Computed values

Within MS-B86bl, argentic fluoride (Immm) (biaxially strained by +4.5% in the (010) plane, cell otherwise fixed) is found to have a density of states N(E) averaged over approximately E_F ± 0.2 eV of 0.427 states/eV per atom and a mean magnitude of the group velocity on the Fermi surface of 2.730 10⁵ m/s.
Nb8 Re1 (I4/mmm) was studied in GAM, where its density of states N(E) averaged over approximately E_F ± 0.2 eV equals 1.181 states/eV per atom.
NiAs-type nickel sulphide (-2.25% equibiaxial strain in (0001)) was studied in PBEsol, where its density of states N(E) averaged over approximately E_F ± 0.2 eV equals 0.613 states/eV per atom, its strain energy E_s equals 10.22 meV per atom and its direction-averaged in-plane stress σ_ip (positive for tension) equals -5.571 GPa.
Within LDA, As1 B2 Ga2 N3 (P3m1) (pressure: 2 GPa) is found to have a density of states N(E) averaged over approximately E_F ± 0.2 eV of 0.197 states/eV per atom.
Within MS-PBEl, Hf1 Se4 Ta1 (P-3m1) is found to have a density of states N(E) averaged over approximately E_F ± 0.2 eV of 0.392 states/eV per atom.
S3 Sn1 Sr1 (Pm-3m) was studied in WC, where its density of states N(E) averaged over approximately E_F ± 0.2 eV equals 0.440 states/eV per atom.
C4 Hf2 Nb1 W1 (C2/m) was studied in r²SCAN, where its density of states N(E) averaged over approximately E_F ± 0.2 eV equals 0.308 states/eV per atom.
N1 Sc2 Sn1 (P63/mmc) was studied in HSE06, where its density of states N(E) averaged over approximately E_F ± 0.2 eV equals 0.269 states/eV per atom.